Relaxed structures from a DFT study of Co substituting for Ru at the coincidence interface of RuAl(110) with Si-terminated 3C-SiC(111)

They can include metastable forms and reference structures, such as a clean host or a free molecule. Learned potentials proposed many of the starting structures, and made any amorphous part.

A periodic cell (Al78C80CoRu77Si80, net moment 1.3 μB), relaxed in r2SCAN with the first 66 atoms held:
316
Lattice="-8.9482 8.4365 0 -5.9655 -12.6547 0 -0.5415 -0.1772 22.9711" pbc="T T T"
Si -8.289 -10.577 20.204
Si -5.266 -9.76 20.234
Si -10.53 -8.459 20.198
Si -4.512 -6.818 20.2
Si -12.781 -6.377 20.186
Si -9.772 -5.571 20.23
Si -6.78 -4.674 20.187
Si -14.988 -4.277 20.176
Si -3.815 -3.89 20.176
Si -11.979 -3.455 20.225
Si -9.026 -2.583 20.207
Si -6.049 -1.75 20.206
Si -3.044 -0.958 20.249
Si -11.249 -0.465 20.199
Si -8.294 0.38 20.213
Si -5.274 1.254 20.211
Si -10.504 2.497 20.154
Si -7.533 3.328 20.23
Si -9.776 5.386 20.202
Si -7.515 -7.658 20.253
C -7.003 -9.369 20.807
C -9.242 -7.257 20.842
C -3.278 -5.556 20.793
C -11.516 -5.171 20.834
C -8.513 -4.281 20.769
C -5.529 -3.414 20.829
C -2.553 -2.675 20.818
C -10.742 -2.168 20.755
C -12.961 -0.067 20.777
C -10.011 0.809 20.804
C -7.011 1.589 20.839
C -9.258 3.713 20.79
C -6.299 4.602 20.774
C -8.579 6.693 20.828
C -6.235 -6.356 20.936
C -13.73 -3.068 20.883
C -7.768 -1.312 20.882
C -4.812 -0.457 20.858
C -1.851 0.372 20.894
C -4.04 2.533 20.858
Ru -6.372 -0.106 22.499
Ru -6.388 -4.475 22.636
Ru -15.377 -4.432 22.608
Ru -3.488 -0.151 22.619
Ru -9.481 -8.559 22.699
Ru -6.478 -8.618 22.744
Ru -3.326 -4.41 22.695
Ru -9.369 -4.341 22.678
Ru -9.439 -0.077 22.74
Al -11.008 1.851 22.734
Al -10.937 -6.439 22.801
Ru -12.351 -4.352 22.76
Al -4.968 -2.362 22.795
Al -2.024 -2.256 22.817
Al -10.909 -2.214 22.808
Al -7.884 -2.237 22.832
Al -7.847 1.945 22.787
Ru -6.439 4.141 22.818
Al -7.944 6.161 22.79
Al -7.885 -10.7 22.891
Al -7.975 -6.51 22.857
Al -4.991 -6.472 22.894
Al -13.923 -2.303 22.874
Ru -12.575 -0.149 22.872
Al -4.851 2.02 22.853
Ru -9.382 3.953 22.886
Al -7.368 -4.177 1.83
Al -4.386 -4.198 1.837
Ru -5.877 -2.079 1.835
Ru -8.899 2.187 1.823
Ru -8.884 6.329 1.836
Ru -5.903 -10.539 1.912
Al -10.319 -8.404 1.907
Al -7.413 -8.403 1.865
Ru -11.858 -6.296 1.897
Ru -8.896 -6.263 1.889
Ru -5.916 -6.297 1.931
Al -13.36 -4.196 1.9
Al -10.402 -4.163 1.911
Ru -11.873 -2.052 1.888
Ru -8.867 -2.078 1.858
Ru -2.931 -2.056 1.864
Al -10.33 0.027 1.907
Al -7.373 0.035 1.86
Al -4.418 0.026 1.852
Al -1.396 0.008 1.89
Ru -11.865 2.11 1.905
Ru -5.876 2.135 1.856
Ru -2.893 2.104 1.907
Al -4.476 -8.413 1.988
Al -10.451 4.262 1.956
Al -7.35 4.256 1.99
Al -7.368 -10.528 4.038
Ru -8.861 -8.411 3.992
Ru -5.923 -8.41 4.027
Al -10.369 -6.29 4.01
Al -7.398 -6.284 4.014
Al -4.406 -6.297 4.039
Ru -14.843 -4.198 3.999
Ru -11.879 -4.184 3.997
Ru -8.873 -4.168 3.967
Ru -5.885 -4.175 3.959
Ru -2.94 -4.183 4.007
Al -13.359 -2.07 4.038
Al -10.382 -2.063 3.99
Al -7.377 -2.064 3.979
Al -4.393 -2.067 4.003
Al -1.422 -2.081 4.003
Ru -11.862 0.047 4.02
Ru -5.893 0.035 3.96
Ru -2.905 0.025 3.99
Ru -8.873 0.051 3.977
Al -10.366 2.15 4.015
Al -7.408 2.149 3.981
Al -4.4 2.136 4.007
Ru -5.876 4.248 3.998
Ru -8.897 4.252 4.005
Al -7.404 6.35 3.996
Al -10.371 -4.174 6.046
Al -7.383 -4.169 6.046
Al -10.364 -8.399 6.079
Al -7.382 -8.408 6.121
Al -4.413 -8.39 6.125
Ru -11.886 -6.28 6.101
Ru -8.865 -6.285 6.105
Ru -5.904 -6.291 6.147
Al -13.371 -4.17 6.111
Al -4.402 -4.182 6.112
Ru -11.86 -2.05 6.144
Ru -5.883 -2.078 6.096
Ru -8.895 -2.049 6.079
Al -7.385 0.044 6.078
Al -4.394 0.028 6.071
Al -1.413 0.029 6.119
Al -10.373 0.058 6.107
Ru -5.914 2.145 6.086
Ru -2.9 2.128 6.117
Ru -8.887 2.165 6.146
Al -10.378 4.257 6.122
Al -7.393 4.255 6.075
Ru -5.889 -10.508 6.174
Ru -2.891 -2.079 6.154
Ru -11.858 2.165 6.153
Ru -8.88 6.357 6.152
Al -10.357 -6.275 8.15
Ru -8.888 -4.169 8.127
Al -7.402 -2.059 8.117
Al -4.43 2.15 8.109
Ru -8.885 -8.386 8.187
Ru -11.833 -4.167 8.168
Ru -5.933 -4.227 8.191
Al -4.391 -2.114 8.231
Al -10.379 -2.017 8.24
Ru -5.859 0.022 8.155
Ru -2.924 -0.009 8.245
Ru -8.873 0.075 8.202
Al -7.359 2.156 8.243
Ru -8.856 4.284 8.241
Ru -5.915 4.286 8.165
Al -7.402 -10.523 8.252
Ru -5.905 -8.355 8.27
Al -7.429 -6.299 8.275
Al -4.414 -6.278 8.286
Ru -14.85 -4.208 8.252
Ru -2.9 -4.175 8.279
Al -1.412 -2.077 8.345
Al -13.32 -2.046 8.283
Ru -11.874 0.111 8.254
Al -10.354 2.171 8.317
Al -7.379 6.399 8.299
Al -10.388 -8.363 10.119
Al -7.443 -8.502 10.208
Al -7.508 -4.195 10.165
Al -4.52 -4.182 10.155
Al -13.232 -4.102 10.188
Al -10.304 -4.063 10.179
Ru -5.986 -2.096 10.248
Al -10.386 0.095 10.237
Al -7.274 0.074 10.187
Al -10.247 4.221 10.227
Al -7.337 4.285 10.213
Al -4.421 -8.422 10.289
Co -9.071 -6.217 10.314
Ru -8.815 -2.039 10.298
Al -4.437 -0.122 10.279
Al -1.486 0.064 10.264
Ru -5.71 2.116 10.333
Ru -5.874 -10.533 10.367
Ru -11.751 -6.274 10.37
Ru -3.013 2.127 10.352
Ru -11.803 -2.034 10.461
Ru -8.771 2.097 10.535
Ru -11.999 2.241 10.664
Ru -8.791 6.553 10.786
Ru -6.174 -6.314 10.851
Ru -2.883 -2.294 10.854
Si -9.776 -5.532 12.538
Si -10.404 2.4 12.531
Si -8.299 -10.545 12.608
Si -5.362 -9.784 12.591
Si -4.511 -6.84 12.613
Si -12.731 -6.401 12.557
Si -15.007 -4.206 12.627
Si -3.854 -3.79 12.647
Si -12.001 -3.307 12.62
Si -9.05 -2.548 12.619
Si -6.077 -1.664 12.571
Si -11.323 -0.594 12.635
Si -5.358 1.317 12.627
Si -7.617 3.239 12.613
Si -10.574 -8.523 12.658
Si -7.568 -7.611 12.675
Si -6.799 -4.64 12.673
Si -3.124 -0.783 12.707
Si -8.34 0.47 12.653
Si -9.811 5.427 12.666
C -3.282 -5.516 13.129
C -9.309 -7.224 13.249
C -6.28 -6.36 13.209
C -11.518 -5.075 13.2
C -2.591 -2.529 13.214
C -8.524 6.707 13.174
C -7.065 -9.298 13.303
C -8.54 -4.261 13.261
C -5.563 -3.383 13.28
C -13.752 -3.001 13.311
C -7.8 -1.261 13.267
C -4.847 -0.399 13.289
C -13.044 -0.086 13.279
C -1.823 0.413 13.291
C -10.083 0.734 13.305
C -9.323 3.753 13.298
C -6.349 4.559 13.255
C -10.735 -2.181 13.405
C -7.066 1.639 13.382
C -4.066 2.494 13.353
Si -3.302 -5.547 15.104
Si -11.522 -5.102 15.122
Si -6.322 4.579 15.149
Si -8.54 6.696 15.133
Si -7.06 -9.311 15.182
Si -9.295 -7.22 15.158
Si -6.291 -6.377 15.157
Si -8.544 -4.26 15.155
Si -5.565 -3.402 15.162
Si -13.762 -2.997 15.179
Si -2.599 -2.556 15.161
Si -10.764 -2.164 15.23
Si -7.802 -1.287 15.164
Si -4.831 -0.427 15.175
Si -13.026 -0.066 15.163
Si -1.83 0.399 15.18
Si -10.048 0.77 15.176
Si -7.056 1.648 15.218
Si -4.065 2.496 15.212
Si -9.305 3.746 15.167
C -5.039 -5.114 15.734
C -11.046 4.177 15.748
C -6.548 -11.006 15.804
C -8.781 -8.893 15.826
C -5.801 -8.061 15.796
C -11.034 -6.797 15.761
C -8.028 -5.96 15.769
C -13.266 -4.703 15.763
C -10.271 -3.869 15.816
C -7.293 -2.994 15.783
C -4.317 -2.136 15.78
C -12.514 -1.746 15.815
C -1.33 -1.316 15.761
C -9.521 -0.897 15.83
C -6.55 -0.043 15.832
C -3.559 0.797 15.824
C -11.783 1.212 15.767
C -8.807 2.056 15.8
C -5.805 2.911 15.822
C -8.053 5.009 15.773
Si -6.546 -11.004 17.689
Si -8.779 -8.889 17.709
Si -5.792 -8.068 17.7
Si -11.029 -6.799 17.668
Si -8.028 -5.963 17.682
Si -5.044 -5.121 17.651
Si -13.26 -4.696 17.666
Si -10.27 -3.86 17.703
Si -7.289 -2.997 17.677
Si -4.313 -2.153 17.682
Si -12.505 -1.742 17.697
Si -1.33 -1.326 17.68
Si -9.521 -0.89 17.696
Si -6.546 -0.038 17.708
Si -3.56 0.799 17.707
Si -11.77 1.207 17.665
Si -8.786 2.053 17.683
Si -5.798 2.918 17.695
Si -11.035 4.166 17.658
Si -8.044 5.001 17.675
C -8.277 -10.596 18.323
C -5.286 -9.771 18.322
C -10.516 -8.475 18.302
C -7.512 -7.635 18.339
C -4.55 -6.8 18.301
C -12.773 -6.383 18.29
C -9.768 -5.556 18.318
C -6.772 -4.7 18.284
C -15.005 -4.27 18.292
C -3.816 -3.851 18.275
C -12.016 -3.447 18.313
C -9.009 -2.586 18.313
C -6.039 -1.736 18.318
C -3.064 -0.903 18.335
C -11.255 -0.474 18.292
C -8.277 0.367 18.323
C -5.286 1.227 18.327
C -10.525 2.472 18.271
C -7.534 3.307 18.312
C -9.78 5.418 18.288

A periodic cell (Al78C80CoRu77Si80, net moment 1.2 μB), relaxed in r2SCAN with the first 66 atoms held:
316
Lattice="-8.9482 8.4365 0 -5.9655 -12.6547 0 -0.5415 -0.1772 22.9711" pbc="T T T"
Si -8.289 -10.577 20.204
Si -5.266 -9.76 20.234
Si -10.53 -8.459 20.198
Si -4.512 -6.818 20.2
Si -12.781 -6.377 20.186
Si -9.772 -5.571 20.23
Si -6.78 -4.674 20.187
Si -14.988 -4.277 20.176
Si -3.815 -3.89 20.176
Si -11.979 -3.455 20.225
Si -9.026 -2.583 20.207
Si -6.049 -1.75 20.206
Si -3.044 -0.958 20.249
Si -11.249 -0.465 20.199
Si -8.294 0.38 20.213
Si -5.274 1.254 20.211
Si -10.504 2.497 20.154
Si -7.533 3.328 20.23
Si -9.776 5.386 20.202
Si -7.515 -7.658 20.253
C -7.003 -9.369 20.807
C -9.242 -7.257 20.842
C -3.278 -5.556 20.793
C -11.516 -5.171 20.834
C -8.513 -4.281 20.769
C -5.529 -3.414 20.829
C -2.553 -2.675 20.818
C -10.742 -2.168 20.755
C -12.961 -0.067 20.777
C -10.011 0.809 20.804
C -7.011 1.589 20.839
C -9.258 3.713 20.79
C -6.299 4.602 20.774
C -8.579 6.693 20.828
C -6.235 -6.356 20.936
C -13.73 -3.068 20.883
C -7.768 -1.312 20.882
C -4.812 -0.457 20.858
C -1.851 0.372 20.894
C -4.04 2.533 20.858
Ru -6.372 -0.106 22.499
Ru -6.388 -4.475 22.636
Ru -15.377 -4.432 22.608
Ru -3.488 -0.151 22.619
Ru -9.481 -8.559 22.699
Ru -6.478 -8.618 22.744
Ru -3.326 -4.41 22.695
Ru -9.369 -4.341 22.678
Ru -9.439 -0.077 22.74
Al -11.008 1.851 22.734
Al -10.937 -6.439 22.801
Ru -12.351 -4.352 22.76
Al -4.968 -2.362 22.795
Al -2.024 -2.256 22.817
Al -10.909 -2.214 22.808
Al -7.884 -2.237 22.832
Al -7.847 1.945 22.787
Ru -6.439 4.141 22.818
Al -7.944 6.161 22.79
Al -7.885 -10.7 22.891
Al -7.975 -6.51 22.857
Al -4.991 -6.472 22.894
Al -13.923 -2.303 22.874
Ru -12.575 -0.149 22.872
Al -4.851 2.02 22.853
Ru -9.382 3.953 22.886
Al -7.369 -4.183 1.831
Al -4.391 -4.203 1.838
Ru -5.881 -2.084 1.836
Ru -8.901 2.182 1.822
Ru -8.886 6.322 1.837
Ru -5.905 -10.545 1.911
Al -10.322 -8.41 1.907
Al -7.415 -8.408 1.864
Ru -11.86 -6.302 1.897
Ru -8.899 -6.269 1.89
Ru -5.918 -6.302 1.932
Al -13.36 -4.201 1.901
Al -10.405 -4.169 1.912
Ru -11.874 -2.058 1.891
Ru -8.87 -2.085 1.86
Ru -2.934 -2.063 1.863
Al -10.332 0.021 1.907
Al -7.376 0.029 1.861
Al -4.422 0.02 1.851
Al -1.398 0.002 1.887
Ru -11.867 2.105 1.905
Ru -5.879 2.128 1.854
Ru -2.896 2.098 1.906
Al -4.478 -8.419 1.988
Al -7.351 4.249 1.989
Al -10.454 4.256 1.954
Al -7.373 -10.539 4.035
Ru -8.867 -8.421 3.991
Ru -5.927 -8.421 4.026
Al -10.376 -6.302 4.011
Al -7.401 -6.297 4.015
Al -4.41 -6.31 4.04
Ru -14.85 -4.21 3.997
Ru -11.882 -4.196 4.001
Ru -8.878 -4.184 3.969
Ru -5.891 -4.188 3.963
Ru -2.945 -4.197 4.006
Al -13.365 -2.083 4.038
Al -10.383 -2.076 3.997
Al -7.386 -2.078 3.984
Al -4.4 -2.082 4.004
Al -1.43 -2.094 4.001
Ru -11.866 0.031 4.02
Ru -8.879 0.037 3.978
Ru -5.899 0.019 3.96
Ru -2.911 0.013 3.987
Al -10.373 2.136 4.012
Al -7.411 2.136 3.978
Al -4.409 2.124 4.005
Ru -8.902 4.239 4.003
Ru -5.883 4.237 3.999
Al -7.408 6.34 3.997
Al -10.372 -8.42 6.078
Al -7.388 -8.426 6.119
Al -4.419 -8.407 6.122
Ru -11.889 -6.3 6.105
Ru -8.872 -6.305 6.106
Ru -5.909 -6.309 6.148
Al -13.381 -4.192 6.108
Al -10.375 -4.192 6.055
Al -7.393 -4.189 6.055
Al -4.41 -4.199 6.115
Ru -11.873 -2.07 6.147
Ru -8.9 -2.078 6.094
Ru -5.894 -2.097 6.098
Al -10.379 0.034 6.106
Al -7.395 0.024 6.076
Al -4.403 0.01 6.066
Al -1.424 0.01 6.117
Ru -8.897 2.146 6.138
Ru -5.922 2.126 6.089
Ru -2.908 2.107 6.108
Al -10.386 4.241 6.118
Al -7.402 4.239 6.072
Ru -8.893 6.339 6.146
Ru -5.901 -10.527 6.172
Ru -2.902 -2.097 6.151
Ru -11.863 2.147 6.156
Ru -8.899 -4.201 8.136
Al -7.41 -2.086 8.134
Al -4.436 2.122 8.111
Ru -8.892 -8.436 8.176
Al -10.363 -6.315 8.152
Ru -14.863 -4.225 8.246
Ru -11.849 -4.191 8.167
Ru -5.94 -4.241 8.197
Al -4.398 -2.136 8.234
Al -10.393 -2.043 8.235
Ru -5.868 0.013 8.165
Ru -2.944 -0.026 8.242
Ru -8.882 0.057 8.199
Al -7.372 2.128 8.231
Ru -5.929 4.237 8.171
Ru -8.863 4.26 8.236
Al -7.421 -10.548 8.258
Ru -5.907 -8.383 8.261
Al -7.426 -6.33 8.278
Al -4.425 -6.295 8.295
Ru -2.903 -4.193 8.276
Al -13.337 -2.067 8.287
Al -1.421 -2.093 8.341
Ru -11.883 0.094 8.251
Al -10.356 2.152 8.321
Al -7.4 6.374 8.283
Al -10.426 -8.421 10.114
Al -7.452 -8.506 10.2
Al -7.523 -4.205 10.183
Al -4.515 -4.206 10.159
Al -13.255 -4.116 10.185
Al -10.321 -4.083 10.194
Al -7.302 0.017 10.177
Al -10.392 0.087 10.232
Al -10.25 4.211 10.226
Al -7.355 4.281 10.212
Al -4.436 -8.437 10.287
Ru -11.814 -6.299 10.345
Ru -8.849 -2.052 10.289
Ru -5.98 -2.113 10.262
Al -4.444 -0.142 10.277
Al -1.509 0.048 10.259
Co -5.714 2.04 10.322
Ru -5.909 -10.554 10.376
Ru -9.053 -6.298 10.375
Ru -3.086 2.109 10.365
Ru -11.82 -2.049 10.455
Ru -8.708 2.083 10.526
Ru -11.952 2.226 10.653
Ru -6.077 -6.294 10.823
Ru -8.825 6.537 10.771
Ru -2.895 -2.301 10.851
Si -12.733 -6.384 12.548
Si -10.402 2.407 12.531
Si -8.298 -10.536 12.603
Si -5.367 -9.773 12.586
Si -4.506 -6.83 12.609
Si -9.746 -5.503 12.579
Si -15.007 -4.186 12.614
Si -3.851 -3.781 12.649
Si -11.998 -3.294 12.617
Si -9.038 -2.536 12.621
Si -6.068 -1.653 12.577
Si -11.317 -0.585 12.632
Si -8.324 0.48 12.642
Si -5.326 1.327 12.618
Si -7.624 3.248 12.61
Si -10.544 -8.485 12.68
Si -7.582 -7.576 12.657
Si -6.784 -4.625 12.676
Si -3.114 -0.778 12.702
Si -9.807 5.435 12.663
C -3.279 -5.508 13.132
C -6.279 -6.347 13.204
C -11.509 -5.062 13.194
C -2.584 -2.522 13.215
C -6.341 4.569 13.235
C -8.522 6.722 13.166
C -7.071 -9.273 13.29
C -9.306 -7.2 13.294
C -8.52 -4.237 13.286
C -5.552 -3.367 13.29
C -13.75 -2.988 13.311
C -7.789 -1.248 13.269
C -4.835 -0.387 13.288
C -13.04 -0.076 13.273
C -1.82 0.424 13.29
C -10.07 0.743 13.299
C -9.32 3.76 13.297
C -10.729 -2.17 13.404
C -7.043 1.651 13.362
C -4.06 2.517 13.351
Si -3.297 -5.54 15.105
Si -11.518 -5.091 15.121
Si -6.315 4.588 15.144
Si -8.538 6.707 15.128
Si -7.06 -9.297 15.174
Si -9.289 -7.206 15.184
Si -6.285 -6.369 15.155
Si -8.532 -4.245 15.169
Si -5.558 -3.392 15.168
Si -13.76 -2.987 15.177
Si -2.594 -2.549 15.161
Si -10.759 -2.156 15.229
Si -7.794 -1.277 15.165
Si -4.824 -0.418 15.176
Si -13.022 -0.059 15.159
Si -1.826 0.407 15.177
Si -10.04 0.776 15.171
Si -7.043 1.655 15.207
Si -4.061 2.507 15.213
Si -9.301 3.752 15.165
C -5.034 -5.106 15.736
C -11.041 4.184 15.749
C -6.546 -10.994 15.799
C -8.777 -8.886 15.832
C -5.797 -8.053 15.793
C -11.035 -6.787 15.765
C -8.019 -5.948 15.779
C -13.263 -4.694 15.761
C -10.266 -3.86 15.818
C -7.283 -2.981 15.793
C -4.31 -2.126 15.782
C -12.51 -1.738 15.814
C -1.326 -1.308 15.76
C -9.515 -0.889 15.829
C -6.543 -0.033 15.829
C -3.554 0.808 15.823
C -11.776 1.218 15.764
C -8.797 2.061 15.791
C -5.8 2.921 15.819
C -8.048 5.018 15.765
Si -6.544 -10.998 17.686
Si -8.776 -8.886 17.713
Si -5.789 -8.064 17.698
Si -11.029 -6.793 17.671
Si -8.023 -5.957 17.688
Si -5.04 -5.116 17.652
Si -13.258 -4.691 17.665
Si -10.268 -3.855 17.704
Si -7.285 -2.99 17.682
Si -4.309 -2.148 17.684
Si -12.503 -1.737 17.696
Si -1.327 -1.321 17.679
Si -9.518 -0.885 17.695
Si -6.542 -0.032 17.707
Si -3.557 0.805 17.707
Si -11.766 1.21 17.663
Si -8.781 2.057 17.678
Si -5.796 2.924 17.694
Si -11.031 4.17 17.658
Si -8.041 5.006 17.672
C -8.274 -10.592 18.324
C -5.284 -9.767 18.322
C -10.515 -8.471 18.302
C -7.508 -7.631 18.341
C -4.546 -6.796 18.3
C -12.773 -6.378 18.291
C -9.766 -5.551 18.318
C -6.768 -4.694 18.287
C -15.003 -4.265 18.29
C -3.813 -3.846 18.276
C -12.014 -3.443 18.312
C -9.006 -2.582 18.314
C -6.035 -1.73 18.32
C -3.061 -0.898 18.335
C -11.252 -0.471 18.291
C -8.274 0.371 18.322
C -5.284 1.233 18.326
C -10.521 2.475 18.268
C -7.532 3.311 18.31
C -9.777 5.422 18.287
